Sr2PuO4 [Pbam] by HSE06 hybrid DFT -> calculated energy gap 3.49 eV
Cs2PuO2(OH)2 [#2] by r²SCAN shifted to the HSE06 gap -> n(0) 1.81, high-frequency dielectric constant ε∞ 3.28, index of refraction at 589 nm 1.87, long-wavelength birefringence 0.281, Δn(589 nm) 0.393, Abbe number (νd) 11